DFT results

* GeO2 (Pna21): DFT-r2SCAN bulk/shear modulus ratio 0.98, longitudinal elastic wave velocity (v_l) 3.64 km s⁻¹, shear-wave speed c_s 2.39 km s⁻¹, average sound speed v_avg 2.62 km s⁻¹, Debye temperature 313 K, minimum lattice thermal conductivity 0.76 W m-1 K-1; vs experiment: GeO2 (rutile, P42/mnm): longitudinal speed of sound 8.56 km/s (293 K, Hill average of single-crystal elastic constants, ultrasonic pulse), transverse speed of sound 4.9 km/s (298 K); GeO2 (tetragonal, P42/mnm): Debye temperature 870 K
* trigonal NiRh3Ga2 (P-3m1, trigonal): DFT-r2SCAN (remark: metallic, and in good metals electrons carry most of the heat) bulk/shear modulus ratio 2.31, longitudinal elastic wave velocity (v_l) 5.67 km s⁻¹, shear-wave speed c_s 2.97 km s⁻¹, average sound speed v_avg 3.33 km s⁻¹, Debye temperature 419 K, minimum lattice thermal conductivity 1.2 W m-1 K-1
* orthorhombic BaLa2MnN4 (Cmcm, orthorhombic): DFT-r2SCAN (remark: metallic, and in good metals electrons carry most of the heat) bulk/shear modulus ratio 2.16, longitudinal elastic wave velocity (v_l) 5.13 km s⁻¹, shear-wave speed c_s 2.74 km s⁻¹, average sound speed v_avg 3.06 km s⁻¹, Debye temperature 350 K, minimum lattice thermal conductivity 0.87 W m-1 K-1
* tetragonal La2TiPd9 (P4/mmm, tetragonal): DFT-r2SCAN (remark: metallic, and in good metals electrons carry most of the heat) bulk/shear modulus ratio 2.49, longitudinal elastic wave velocity (v_l) 4.50 km s⁻¹, shear-wave speed c_s 2.30 km s⁻¹, average sound speed v_avg 2.58 km s⁻¹, Debye temperature 297 K, minimum lattice thermal conductivity 0.76 W m-1 K-1
* C20H12Cl4N2O2 (P-1): r2SCAN+rVV10 bulk/shear modulus ratio 1.82, longitudinal elastic wave velocity (v_l) 3.85 km s⁻¹, shear-wave speed c_s 2.17 km s⁻¹, average sound speed v_avg 2.41 km s⁻¹, Debye temperature 319 K, minimum lattice thermal conductivity 0.90 W m-1 K-1
* cubic Rb2Mn2(SO4)3 (P2_13, cubic): r2SCAN+U bulk/shear modulus ratio 1.72, longitudinal elastic wave velocity (v_l) 5.03 km s⁻¹, shear-wave speed c_s 2.88 km s⁻¹, average sound speed v_avg 3.19 km s⁻¹, Debye temperature 394 K, minimum lattice thermal conductivity 1.0 W m-1 K-1
* Sr3Pd6Ga2 (Im-3m): DFT-r2SCAN (remark: metallic, and in good metals electrons carry most of the heat) bulk/shear modulus ratio 2.27, longitudinal elastic wave velocity (v_l) 4.07 km s⁻¹, shear-wave speed c_s 2.15 km s⁻¹, average sound speed v_avg 2.40 km s⁻¹, Debye temperature 259 K, minimum lattice thermal conductivity 0.61 W m-1 K-1
* BaCa2Se3 (P-3m1): r2SCAN+rVV10 bulk/shear modulus ratio 1.59, longitudinal elastic wave velocity (v_l) 4.53 km s⁻¹, shear-wave speed c_s 2.65 km s⁻¹, average sound speed v_avg 2.94 km s⁻¹, Debye temperature 285 K, minimum lattice thermal conductivity 0.58 W m-1 K-1
* tetragonal TiIr2Pt (P4/mmm, tetragonal): DFT-r2SCAN (remark: metallic, and in good metals electrons carry most of the heat) bulk/shear modulus ratio 1.59, longitudinal elastic wave velocity (v_l) 5.57 km s⁻¹, shear-wave speed c_s 3.26 km s⁻¹, average sound speed v_avg 3.61 km s⁻¹, Debye temperature 442 K, minimum lattice thermal conductivity 1.1 W m-1 K-1
* hexagonal SrCuBi (P6_3/mmc, hexagonal): r2SCAN+rVV10 bulk/shear modulus ratio 1.45, longitudinal elastic wave velocity (v_l) 3.58 km s⁻¹, shear-wave speed c_s 2.14 km s⁻¹, average sound speed v_avg 2.37 km s⁻¹, Debye temperature 235 K, minimum lattice thermal conductivity 0.48 W m-1 K-1
* monoclinic SrBiAuTe3 (P2_1/m, monoclinic): r2SCAN+rVV10 bulk/shear modulus ratio 2.44, longitudinal elastic wave velocity (v_l) 2.75 km s⁻¹, shear-wave speed c_s 1.42 km s⁻¹, average sound speed v_avg 1.59 km s⁻¹, Debye temperature 149 K, minimum lattice thermal conductivity 0.31 W m-1 K-1
* tetragonal BaCoNiAs2 (I-4m2, tetragonal): DFT-r2SCAN (remark: metallic, and in good metals electrons carry most of the heat) bulk/shear modulus ratio 1.90, longitudinal elastic wave velocity (v_l) 4.28 km s⁻¹, shear-wave speed c_s 2.38 km s⁻¹, average sound speed v_avg 2.65 km s⁻¹, Debye temperature 291 K, minimum lattice thermal conductivity 0.68 W m-1 K-1